Computed values

A 2D sheet of GeSb2S2Te2 (R3m, rhombohedral) (1L nanosheet) was studied in PBE, where its theoretical smallest direct gap equals 0.261 eV.
Within PBEsol, wurtzite ZnO (P6_3mc, hexagonal) is found to have an E_form of -1.47 eV/atom. Experiment gives it a formation enthalpy of -348 kJ/mol (zincite, 298 K).
the (100) TiTaSi2 surface (Immm, orthorhombic) (film 8.9 angstroms in thickness) was studied in WC, where its theoretical band gap equals 0.00 eV.
Within r2SCAN, the (100) surface of Ga3Al2AsSb4 (Imm2) (8.6 Å film) is found to have a nearest-neighbor distance averaged over all atoms of 2.588 Å, a distance between the top and bottom atomic planes of the slab of 7.443 Å and a shortest interatomic distance d_min of 2.428 Å.
Within PBE, substitutional Sb on the Sn site in ZnSnO3 (R3c, rhombohedral) (on 1 of 8 sublattice sites) is found to have a unit-cell parameter a of 5.365 Å, a unit-cell parameter c of 14.28 Å, an average of the 6 shortest interatomic distances from the doping site of 2.063 Å and a relative variation of the volume per atom of 0.929 %.
Within HSE06@PBE, the (010) InGaAlN3 surface (Cm, monoclinic) (film 9.8 angstroms in thickness) is found to have a valence band maximum below the vacuum level of 6.09 eV.
Substitutional In on the Si site (next to 4 Co, 2 Pt and 2 Si) in CoPtSi2 (Pmc2_1, orthorhombic) (6.25% In substitution) was studied in PBE, where its unit-cell parameter a equals 3.379 Å, its lattice constant b equals 6.036 Å, its unit-cell parameter c equals 5.391 Å, its average of the 8 shortest interatomic distances from the doping site equals 2.658 Å and its relative variation of the volume per atom equals 2.054 %.
the (11-20) Be3HgS2Se2 surface (R3m, rhombohedral) (film 7.3 angstroms in thickness) was studied in PBEsol, where its E_vac − E_CBM equals 3.84 eV.